Calculated properties

Compound	System	Functional	Remark	Result
reaction (EtCp)* → cyclo[C(CHCH3)CHCHCHCH]* + H* on Ni-terminated δ-Ni2Si(100) (axes b < a < c)	-	optB88-vdW//rev-vdW-DF2	not checked against measurements	reaction energy for separately adsorbed reactants and products 0.04 eV
fragmentation of adsorbed SiHCH₃ into CH₃ and SiH adspecies on Si-terminated NiSi₂(111)	-	r2SCAN+rVV10//rev-vdW-DF2	not checked against measurements	reaction energy for separately adsorbed reactants and products -0.27 eV
*CHOH → *HCO + *H on Mo₃Si(110) (Si-terminated)	-	rev-vdW-DF2	not checked against measurements	reaction energy for separately adsorbed reactants and products -0.06 eV
clean (0001) surface of ruthenium	reaction RuO4 → RuO3* + O* at a full inhibitor layer of iodoethane (bound by EtI → C2H4* + I* + ½ H2; 2.5 per nm²), 1.57 nm² surface unit cell	r2SCAN+rVV10	not checked against measurements; the inhibitors move aside, over an unknown barrier	reaction energy with the products still adsorbed, referenced to the separated reactants -4.25 eV
the reaction Al(N(CH3)3)* → Al* + N(CH3)3* on Al/Ni-terminated NiAl(110)	-	r2SCAN+rVV10//rev-vdW-DF2	this method puts whole depositions too far uphill	reaction energy for separately adsorbed reactants and products 0.61 eV
clean TiN (100) facet	reaction [C2H3O2]* + WF6 → F* + [C2H3O2]WF5* at a full inhibitor layer of acetic acid (bound by AcOH → C2H3O2* + ½ H2; 5.6 per nm²), 1.78 nm² surface unit cell	r2SCAN+rVV10	not checked against measurements	reaction energy with the products still adsorbed, referenced to the separated reactants -0.78 eV
cyclo[C(C)CHCHCHCH]* → cyclo[C(C)CCHCHCH]* + H* on Rh(111)	-	optB88-vdW//rev-vdW-DF2	not checked against measurements	reaction energy for separately adsorbed reactants and products 0.59 eV
clean (110) surface of tungsten	reaction Hf(NMe2)4 → Hf(NMe2)3* + NMe2* (Hf(NMe2)4 = tetrakis(dimethylamido)hafnium) at a full inhibitor layer of iodoethane (bound by EtI → C2H4* + I* + ½ H2; 2.7 per nm²), 1.48 nm² surface unit cell	r2SCAN+rVV10	not checked against measurements; the inhibitors move aside, over an unknown barrier	reaction energy with the products still adsorbed, referenced to the separated reactants -0.59 eV
otherwise clean (001) surface of Si₀.₅Ge₀.₅, 2×1 reconstructed	reaction H* + H* → H2(g) (recombinative desorption) at neighbouring atoms of two dimers in one row (Si-H and Si-H), surface cell area 2.46 nm²	RPBE//r2SCAN+rVV10	not checked against measurements; one random arrangement of the alloy	ΔE_rxn (separated products) 1.40 eV; reaction energy to the adsorbed products, before desorption 1.44 eV; product desorption energy -0.04 eV
surface reaction CH₃N_ads → CH₂N_ads + H_ads on single-crystal Ni(111)	-	RPBE//rev-vdW-DF2	not checked against measurements	reaction energy for separately adsorbed reactants and products 0.31 eV
surface reaction CH₂CHC_ads → CHCHC_ads + H_ads on single-crystal Mo(321)	-	r2SCAN+rVV10//rev-vdW-DF2	not checked against measurements	reaction energy for separately adsorbed reactants and products -0.44 eV
hydroxylated α-cristobalite SiO₂(101) with 4.9 single silanols per nm²	reaction O-Zr(C5H5)(NMe2)2* + H → O-Zr(C5H5)(NMe2)* + HNMe2 (ligand's removal by a hydrogen atom; following O-H* + ZrCp(NMe2)3 → O-Zr(C5H5)(NMe2)2* + HNMe2; the grafted Zr is bonded to one O of the surface), surface cell area 1.63 nm²	ωB97M-V//r2SCAN+rVV10	not checked against measurements	ΔE_rxn from the separated reactants to the separated products, at the most favourable site found -0.72 eV